According to r2SCAN+rVV10, the N-decorated V_S near the interface between amorphous HfO2 and monolayer MoS2 (at a depth of 1.5 Å in single-layer MoS2 from interface 1) (remark: one site in one model; shallow levels aren't counted) has an energetically favored charge state with EF at the top of the valence band of monolayer MoS2 of 1 e and a lowest-energy charge state when the Fermi level is at the conduction band edge of the MoS2 monolayer of -1 e. At the HSE06+D3(BJ) level, H_i near the a-SiO2/1L-MoS2 interface (0.4 Å on the monolayer MoS2 side of interface 2, bonded to 1 oxygen at charge +1 but to 1 sulfur at charge -1) (remark: one site in one model; shallow levels aren't counted) shows an energetically favored charge state with EF at the top of the valence band of monolayer MoS2 of 1 e and a lowest-energy charge state when the Fermi level is at the conduction band edge of the MoS2 monolayer of -1 e.